With PET-OMat-S (machine-learned potential), we obtain for Pd6NiAl2 [Fmmm] a bulk modulus of 159 GPa.
With SCAN+rVV10, we obtain for a neutral In-on-Al antisite in InGa2AlSb4 [I-42m] (32-atom cell, from the pure elements) a defect formation energy of 0.17 eV.
With HSE06 hybrid DFT, we obtain for In substituting for W (6-fold site) in a sheet of WSTe (1 in 12) (remark: doubtful) an ionization energy of 5.16 eV.
Calculations on Mn3C2 [R-3c] with PET-OMat-S (machine-learned potential) yield a second-order elastic constant C44 of 109.7 GPa, a Poisson's ratio (Hill) of 0.296, a longitudinal acoustic velocity (polycrystalline average) of 6.829 km s⁻¹, a v_t (polycrystal) of 3.674 km s⁻¹ and a Debye temperature Θ_D from the average sound velocity of 580.1 K.
Calculations on the (010) surface of HfTaNiSi2 [C2/m] (7.6 Å film) with PET-OMat-S (machine-learned potential) yield a surface energy γ of 2.28 J m-2.
Calculations on Mg2ScBiO6 [R3] with r2SCAN meta-GGA yield a theoretical widest DOS gap near the Fermi level E_F of 2.575 eV and a theoretical E_LUMO − E_HOMO of 2.575 eV.
Calculations on Ga substituting for Al in ScZrNi4Al2 [P-6m2] (25% Ga) with vdW-DF-C09 yield a DOS within ~0.4 eV of E_F of 0.647 states/eV per atom.
With DFT (PBEsol), we obtain for the (101) surface of MnAl [P4/mmm] (6.4 Å film) a nearest-neighbor distance averaged over all atoms of 2.560 Å, a film thickness t from the outermost nuclear positions of 4.487 Å and a minimum nearest-neighbour distance of 2.539 Å.
With r2SCAN+D3(BJ), we obtain for the neutral point defect V_{Ca} (site 1 of 3) in Ca5Mg4Al [P4/mmm] (40-atom host supercell) a DOS within ~0.4 eV of E_F of 0.703 states/eV per atom.
With PBEsol+DMFT, we obtain for Pt substituting for Pd in CoPdZn6 [P4/mmm] (1 in 4) a largest long-lived d-shell local moment in the paramagnetic state of 0.354 μB and a max. instantaneous d moment of 1.326 μB.
With HSE06 hybrid DFT, we obtain for InGa4AsSb4 [R3m] a DOS within ~0.4 eV of E_F of 0.034 states/eV per atom.
Calculations on a La6In2Al(10-10) slab [P-62m] (t_film = 7.3 Å) with mBEEF yield a DOS within ~0.2 eV of E_F of 1.442 states/eV per atom.
Calculations on InCrBF6 [P1] with r2SCAN meta-GGA yield a largest single-site spin moment (m_max) of 3.179 μB.
Calculations on Sr2Pt3Sn [R-3m] with vdW-DF2 yield a DOS within ~0.4 eV of E_F of 0.445 states/eV per atom.
Calculations on the neutral point defect Ta_{Al} in TaFe2Al [P4/mmm] (32-atom host supercell) with DFT (PBEsol) (remark: doubtful) yield a net spin magnetic moment per cell of 0.305 μB and a largest single-site spin moment (m_max) of 0.029 μB.
Calculations on the point defect Ni_{Ir} in CuAu-type NbIr (site fraction 1/16) with DFT (PBEsol) yield a DOS within ~0.4 eV of E_F of 0.826 states/eV per atom.